Within LAK on r²SCAN geometries, an O atom (bonded to 3 In and 1 Zn; 2.75 Å from the defect) at an O vacancy holding two H (charge +2; as one H on metal and a hydroxyl; the missing O was bonded to 2 In and 2 Zn; nearest metals Zn at 1.9 Å, Zn at 2.0 Å, In at 2.3 Å, In at 2.7 Å and Ga at 3.5 Å) in amorphous InGaZnO4 of low density (5.24 g/cm³) (remark: such values missed their lab check; a learned potential made the glass) is found to have a ¹⁷O C_Q of 2.92 MHz. An O atom (of a hydroxyl; neighbours Ga at 1.97 Å (which has 4 O), Zn at 2.09 Å (4 O), In at 2.52 Å (4 O); H at 0.999 Å; 1.0 Å from the defect) at interstitial H (charge -1; as a hydroxyl; nearest metals Ga at 2.4 Å, Zn at 2.6 Å, In at 2.7 Å, In at 2.7 Å and Zn at 3.0 Å) in In-Ga-Zn oxide (amorphous, 1:3:6 metal atomic ratio) was studied in r2SCAN (remark: such values missed their lab check; a learned potential made the glass; metals trap two of the electrons, and in HSE06 such forms are almost never as stable as charge +1; the sign means little, as η is near 1), where its ¹⁷O C_Q equals 4.33 MHz and its asymmetry parameter η of the electric field gradient tensor equals 0.92. An O atom (bonded to 1 In and 2 Ga; 3.06 Å from the defect) at an O vacancy holding one H (charge +1; as H on metal; the missing O was bonded to 1 In, 2 Ga and 1 Zn; nearest metals Zn at 1.9 Å, In at 2.0 Å, Ga at 2.4 Å, Ga at 2.9 Å and Ga at 3.2 Å) in In-Ga-Zn oxide (amorphous, 1:2:1 metal atomic ratio) was studied in HSE06 on r²SCAN geometries (remark: such values missed their lab check; a learned potential made the glass; includes a lasting rearrangement of the glass), where its ¹⁷O C_Q equals 6.02 MHz. An O atom (bonded to 4 Zn; 3.61 Å from the defect) at interstitial H (charge -1; as H on metal; nearest metals Ga at 1.5 Å, Zn at 2.2 Å, Zn at 2.3 Å, Zn at 2.9 Å and Zn at 3.4 Å) in amorphous gallium-zinc oxide (1:2 Ga:Zn) was studied in HSE06 on r²SCAN geometries (remark: such values missed their lab check; a learned potential made the glass; usually not the lowest form at this charge), where its ¹⁷O C_Q equals -2.17 MHz. Within HSE06 on r²SCAN geometries, an O atom (bonded to 2 In, 1 Ga and 1 Zn at 1.96 to 2.16 Å) in In-Ga-Zn oxide (amorphous, 2:1:1 metal atomic ratio) (quenched sample no. 2, free of defects) (remark: such values missed their lab check; a learned potential made the glass) is found to have a ¹⁷O C_Q of -2.50 MHz. An O atom (bonded to 3 In at 2.05 to 2.12 Å) in In-Ga-Zn oxide (amorphous, 4:2:3 metal atomic ratio) (quenched sample no. 3, free of defects) was studied in HSE06 on r²SCAN geometries (remark: such values missed their lab check; a learned potential made the glass), where its ¹⁷O C_Q equals 4.87 MHz. Within LAK on r²SCAN geometries, an O atom (bonded to 4 In; 3.67 Å from the defect) at an O vacancy (charge 0; the missing O was bonded to 2 In and 2 Zn; nearest metals In at 1.8 Å, Zn at 2.0 Å, Zn at 2.1 Å, In at 2.4 Å and Zn at 3.2 Å) in In-Ga-Zn oxide (amorphous, 3:1:1 metal atomic ratio) (remark: such values missed their lab check; a learned potential made the glass) is found to have a ¹⁷O C_Q of -1.52 MHz.